L12 TaCo3 in Pm-3m (+1.5% shear strain between [001] and [110]) was studied in PBEsol, where its density of states within about 0.2 eV of the Fermi level equals 0.993 states/eV per atom, its mean Fermi velocity equals 2.521 10⁵ m/s, its energy relative to the unstrained cell equals 1.547 meV/atom and its shear stress equals 2.846 GPa.
Within TM, AlInSe2 in R-3m is found to have a density of states within about 0.2 eV of the Fermi level of 0.107 states/eV per atom.
La2AgO3H in Immm was studied in r2SCAN+rVV10 (remark: doubtful: it includes the strain energy of another functional's geometry), where its formation energy equals -2.3 eV per atom.
PtW2ZrS8 in P3m1 was studied in rev-vdW-DF2, where its formation energy equals -0.8 eV per atom.
D022 TiAl3 in I4/mmm was studied in HSE06, where its density of states within about 0.2 eV of the Fermi level equals 0.286 states/eV per atom and its mean Fermi velocity equals 7.139 10⁵ m/s.
Within MACE-MPA-0 (machine-learned potential), Mg2SrP2O8 in R-3 is found to have a shear modulus (Hill average) of 45.22 GPa, a Young's modulus (Hill average) of 110.0 GPa, an elastic constant C11 of 200.9 GPa, an elastic constant C12 of 70.20 GPa, an elastic constant C13 of 31.88 GPa and an elastic constant C33 of 52.00 GPa.
MoWSSe2Te in P3m1 (-1% equibiaxial strain in (0001)) was studied in BEEF-vdW, where its energy relative to the unstrained cell equals 2.943 meV/atom and its mean in-plane stress, positive in tension equals -2.000 GPa.
SnAg2SSe2 in Cmc21 (strained +2.25% in shear between [010] and [100]) was studied in B3PW91, where its theoretical band gap equals 1.2 eV.
Within SG4, Ta4MoTe10 in R3m is found to have a density of states within about 0.4 eV of the Fermi level of 0.592 states/eV per atom.
Within r2SCAN, SrGe2Te3 in Immm is found to have a lowest optical phonon at the zone centre (negative if imaginary) of -116.4 cm⁻¹.
TiCu2K2Se4 in C222 was studied in PBEsol, where its theoretical band gap equals 1.3 eV.
Within r2SCAN, In2AuNi2 in P3m1 is found to have a volume of 17 Å³ per atom.
Cu2CdSnTe4 in I-42m was studied in mBJ, where its theoretical smallest direct gap equals 0.347 eV.
Ni2CoMgB in P4/mmm was studied in SCAN, where its theoretical band gap equals 0.0 eV.
GeSi5 in P2/c (+2% equibiaxial strain in (001)) was studied in Tersoff (force field), where its volume equals 21 Å³ per atom.
Al2NiCoIr2Hf2 in P-4m2 was studied in SevenNet-l3i5 (machine-learned potential) (remark: doubtful: it relaxed to a cell whose proportions differ from the given one's by over 8%), where its formation energy equals -0.8 eV per atom.